Computed values

When NaCaIn4N4 (P2/m) is calculated with r2SCAN+rVV10, the density is 5.94 g/cm3, the energy relative to competing phases is 102 meV atom⁻¹, the cohesive energy (E<sub>coh</sub>) is 3.62 eV per atom and the DOS at the Fermi level is 0.33 per eV per atom. When LiSrB<sub>2</sub> (P4/mmm) is calculated with r2SCAN+rVV10, the net magnetization is 0.00 μB per atom. When LiNi<sub>12</sub>O<sub>13</sub> (R-3m) is calculated with DFT-r2SCAN, the volume is 8.9 A^3/atom. When KInSb<sub>4</sub> (C2) is calculated with r2SCAN+rVV10, the bulk modulus B is 17 GPa. When BaMn3O4 (Pmmm) is calculated with r2SCAN+U, the density is 5.71 g/cm3 and the energy relative to competing phases is 68 meV atom⁻¹. When Au2InGaTe4 (I222) (temperature: 600, bands: hse06, carriers: electrons, doping: 19) is calculated with phonons at Γ and the response to a field (r2SCAN), the static dielectric constant ε<sub>s</sub> (AMSET input) is 10.6 and the effective polar-mode energy E<sub>po</sub> is 19 meV. When Li<sub>3</sub>SmAt<sub>6</sub> (C2/m) (wavelength: 193) is calculated with HSE06 with independent particles, the HSE06 absorption coefficient at 193 nm is 98.24 per μm, the independent-particle optical dielectric constant from the HSE06 band structure is 4.82 and the HSE06 Abbe number is 13.4. When InGaTe<sub>5</sub> (P-42c) (temperature: 300) is calculated with Boltzmann equation in PET-MAD, on a structure that the potential relaxed and DFT didn't, the fractional contribution of the wave-like channel to κ<sub>ph</sub> at room temperature from the BTE using a machine-learning potential (MLP) is 5.73 %, the Γ<sub>4ph</sub>/Γ<sub>total</sub> of heat-carrying modes (300 K, BTE, ML potential) is 10.1 %, the Λ<sub>50</sub> at room temperature (phonon BTE, MLIP) is 19.9 nm, the κ<sub>ph</sub>(300 K) along a from Boltzmann transport with a machine-learned force field is 1.04 W/m-K, the κ<sub>L</sub> along b at room temperature (BTE, MLIP) is 1.04 W/m-K and the κ<sub>L</sub> along c at room temperature (MLIP-BTE) is 2.04 W/m-K. We ran DFT-HSE06 on KNbSe<sub>2</sub> (P6<sub>3</sub>/mmc) and found that its computed minimum direct band gap is 1.43 eV. When BaAlGe (P6<sub>3</sub>/mmc) is calculated with DFT-r2SCAN, the formation energy from the elements is -0.58 eV per atom. We ran DD-r2SCANH with spin-orbit coupling on NaAsSeS (Cc) and found that its computed energy gap is 1.80 eV. We ran DFT-r2SCAN on Li<sub>4</sub>Al<sub>3</sub>Ge<sub>3</sub>Nb<sub>5</sub>O<sub>25</sub> (P1) and found that its clamped-ion dielectric permittivity ε(∞) is 4.26, its wavenumber of the softest optical phonon is 54 cm^-1, its top of the phonon spectrum at Γ with the LO–TO correction applied is 1040 cm^-1, its refractive index for light polarised along the slowest principal axis is 2.09 and its largest principal component of the Born dynamical charge on niobium is 9.46 e.